r²SCAN gives interstitial H in amorphous In-Si oxide (In:Si = 14:1) (mean over samples, Fermi level at the conduction band minimum, against ½H2) (remark: a learned potential made the glass; not checked against measurements) a formation energy E^f[X^q] of the lowest-energy site, q = +1 of -1.64 eV and a minimum formation energy across sites in the -1 charge state, excluding non-hydride configurations at -1 of 1.30 eV. HSE06 predicts that interstitial hydrogen in amorphous indium hafnium oxide (In:Hf = 5:1) (N = 155 atoms, sample 4, EF − E_CBM = 0, with respect to ½H2) (remark: a learned potential made the glass; not checked against measurements) has a formation energy E^f[X^q] of the lowest-energy site, q = +1 of -1.18 eV and a minimum formation energy across sites in the -1 charge state, excluding non-hydride configurations at -1 of 0.76 eV. r²SCAN predicts that interstitial H in amorphous In-Sn oxide (In:Sn = 5:1) (155-atom sample no. 1, Fermi level at the conduction band minimum, against ½H2) (remark: a learned potential made the glass; not checked against measurements; the trap may ionise in a larger cell; includes a lasting rearrangement of the glass) has a lowest formation energy over all sites for a hydroxyl next to two trapped electrons at charge -1 of 0.89 eV. HSE06 gives interstitial hydrogen in amorphous indium silicon oxide (In:Si = 5:1) (N = 155 atoms, sample 1, EF − E_CBM = 0, with respect to ½H2) (remark: a learned potential made the glass; not checked against measurements; includes a lasting rearrangement of the glass) a lowest formation energy over all sites for a hydroxyl next to two trapped electrons at charge -1 of 0.12 eV. HISS predicts that interstitial hydrogen in amorphous indium zinc oxide (In:Zn = 5:1) (N = 174 atoms, sample 7, EF − E_CBM = 0, with respect to ½H2) (remark: a learned potential made the glass; not checked against measurements) has a lowest formation energy over all sites for a hydroxyl next to two trapped electrons at charge -1 of 0.39 eV. HSE06 gives interstitial H in amorphous Sn-Zn oxide (Sn:Zn = 1:1) (mean over samples, Fermi level at the conduction band minimum, against ½H2) (remark: a learned potential made the glass; not checked against measurements) a formation energy E^f[X^q] of the lowest-energy site, q = +1 of -1.25 eV and a minimum formation energy across sites in the -1 charge state, excluding non-hydride configurations at -1 of 0.87 eV.